formula  symmetry  functional  result
Sc5Ir2Ga5  Immm  r²SCAN  Vzz(Ir) -18.1 ×10²¹ V/m²; η of the EFG at Ir 0.12; size of the Ir NMR quadrupolar coupling CQ 356 MHz; maximum iridium nuclear quadrupole resonance (NQR) frequency 179 MHz
BaCaAu2In2  P-3m1  r²SCAN  Vzz(Au) 20.7 ×10²¹ V/m²; η of the EFG at Au 0.00; size of the Au NMR quadrupolar coupling CQ 274 MHz; maximum gold nuclear quadrupole resonance (NQR) frequency 137 MHz
ordered NaHg0.5Cd0.5F4  P-1  r²SCAN  Vzz(Hg) -10.3 ×10²¹ V/m²; η of the EFG at Hg 0.71
Rh14IrZn  Amm2  r²SCAN  Vzz(Ir) -5.33 ×10²¹ V/m²; η of the EFG at Ir 0.23; size of the Ir NMR quadrupolar coupling CQ 105 MHz; maximum iridium nuclear quadrupole resonance (NQR) frequency 53.1 MHz
MgRh3Ir2  C2/m  r²SCAN  Vzz(Ir) -3.96 ×10²¹ V/m²; η of the EFG at Ir 0.83
Sc5Ru4Hg  P4/mmm  r²SCAN  Vzz(Hg) -15.7 ×10²¹ V/m²; η of the EFG at Hg 0.00; size of the Hg NMR quadrupolar coupling CQ 147 MHz; maximum mercury nuclear quadrupole resonance (NQR) frequency 73.3 MHz
Pd6AuIn2  C2/m  r²SCAN  Vzz(Au) -2.36 ×10²¹ V/m²; η of the EFG at Au 0.65; size of the Au NMR quadrupolar coupling CQ 31.2 MHz; maximum gold nuclear quadrupole resonance (NQR) frequency 16.7 MHz
La5Rh  C2/m  r²SCAN  Vzz(Rh) -18.3 ×10²¹ V/m²; η of the EFG at Rh 0.02